Computed values

1. Hf3TiGe7TcF32 [Cm]: r2SCAN+rVV10 density 4.54 g/cm³, energy above competing phases 113 meV/atom, cohesive energy 4.94 eV/atom
2. ScCoSi [P-62m]: r2SCAN density 4.93 g/cm³, energy above competing phases 87 meV/atom, cohesive energy 5.17 eV/atom, states at Fermi level 0.30 per eV per atom
3. Ho2PdSn6 [Cmmm]: r2SCAN density 8.59 g/cm³, energy above competing phases -1 meV/atom, states at Fermi level 0.30 per eV per atom
4. Co5Rh16Ge7 [P4/mmm]: r2SCAN density 10.28 g/cm³, energy above competing phases 58 meV/atom, cohesive energy 5.22 eV/atom, states at Fermi level 0.45 per eV per atom
5. MnNi3N [Pm-3m]: r2SCAN density 7.66 g/cm³, energy above competing phases 96 meV/atom, cohesive energy 4.54 eV/atom, states at Fermi level 0.73 per eV per atom
6. LaGa2 [P6/mmm]: r2SCAN density 6.45 g/cm³, energy above competing phases -73 meV/atom, cohesive energy 4.02 eV/atom, states at Fermi level 0.45 per eV per atom
7. Ba3O2Te [Immm]: r2SCAN+rVV10 density 5.57 g/cm³, cohesive energy 5.06 eV/atom
8. Na4CaWN4 [Cm]: r2SCAN density 3.69 g/cm³, energy above competing phases 33 meV/atom, cohesive energy 3.99 eV/atom
9. LiMg2V4B10F2 [R-3m], no spin: r2SCAN density 4.14 g/cm³, cohesive energy 5.65 eV/atom, states at Fermi level 0.456 per eV per atom
10. RhIrB2 [Pmma]: r2SCAN density 11.88 g/cm³, energy above competing phases 60 meV/atom, cohesive energy 6.50 eV/atom, states at Fermi level 0.13 per eV per atom
11. CuSc3SiS7 [R-3]: r2SCAN density 3.01 g/cm³, energy above competing phases 96 meV/atom, cohesive energy 4.94 eV/atom
12. SnSiS3 [P1]: r2SCAN+rVV10 density 3.19 g/cm³, energy above competing phases 50 meV/atom, cohesive energy 4.10 eV/atom
13. La2Ni3PdSb4 [Pccm]: r2SCAN density 8.34 g/cm³, energy above competing phases -1 meV/atom, cohesive energy 4.42 eV/atom, states at Fermi level 0.39 per eV per atom
14. Li6ThZr2N6 [P-31m]: r2SCAN density 5.41 g/cm³, energy above competing phases 43 meV/atom, cohesive energy 4.94 eV/atom
15. HgIn2S4 [R3m]: r2SCAN+rVV10 density 5.70 g/cm³, energy above competing phases 58 meV/atom, cohesive energy 3.21 eV/atom; vs expt.: HgIn2S4 (spinel, Fd-3m): density = 5.815 g/cm³ (X-ray density)
16. Mg2Sc2O5 [R-3m]: r2SCAN+rVV10 density 3.68 g/cm³, energy above competing phases 154 meV/atom, cohesive energy 6.29 eV/atom
17. ZnSiSe2 [Pnma]: r2SCAN+rVV10 density 4.47 g/cm³, energy above competing phases 115 meV/atom, cohesive energy 3.46 eV/atom
18. K5AgP2 [P63/mmc]: r2SCAN density 2.32 g/cm³, energy above competing phases -3 meV/atom, cohesive energy 2.14 eV/atom
19. Hf4TlGaPbN2 [P3m1]: r2SCAN density 12.71 g/cm³, energy above competing phases 173 meV/atom, cohesive energy 5.64 eV/atom, states at Fermi level 0.35 per eV per atom
20. Al3BC3 [Imm2]: r2SCAN density 2.97 g/cm³, energy above competing phases 216 meV/atom, cohesive energy 5.69 eV/atom; vs expt.: Al3BC3 (phase not stated): density = 2.58 g/cm³ (ceramic)
21. ThNTe [P4/nmm]: r2SCAN density 9.11 g/cm³, energy above competing phases 182 meV/atom, cohesive energy 5.87 eV/atom, states at Fermi level 0.74 per eV per atom
22. Bi2W4Se5S3Br3Cl3 [P3]: r2SCAN density 6.25 g/cm³, energy above competing phases 31 meV/atom, cohesive energy 4.09 eV/atom
23. PoO(TeO3) [P212121]: r2SCAN+rVV10 density 7.35 g/cm³, energy above competing phases 12 meV/atom, cohesive energy 3.86 eV/atom
24. Sn5Se4 [P21/c]: r2SCAN+rVV10 density 5.82 g/cm³, energy above competing phases 97 meV/atom, cohesive energy 3.45 eV/atom